compound; case; functional; remark; result
a parallel bilayer of MoS2 sliding from AbA BcB to AbA CaC stacking; sites lettered from the bottom, anions in capitals; r²SCAN+rVV10; not checked against measurements; "interlayer cohesive energy 21.47 meV/Å²; activation energy for interlayer sliding 14.51 meV per unit cell; area-normalized sliding barrier 1.666 meV/Å²; maximum interfacial shear stress between the sliding layers 461 MPa; 2D elastic tensor component C11 of one layer 144.5 N/m; 2D elastic tensor component C12 of one layer 36.0 N/m"
5-layer stack of BN in Ab Bc Cb Ba Ac stacking; sites lettered from the bottom, anions in capitals; r²SCAN+rVV10; not checked against measurements; "per-interface interlayer cohesive energy 21.48 meV/Å²; dipole potential step (upper vacuum relative to lower vacuum) 364.8 mV; out-of-plane 2D polarization (positive upward) 3.230 pC/m"